Simulation summary

We ran DFT (r2SCAN) on LaZnAl (Pnma, #62) and found that its reflectance at 450 nm is 62 %, its reflectance at 550 nm is 58 %, its reflectance at 633 nm is 57 % and its reflectance at 650 nm is 57 %.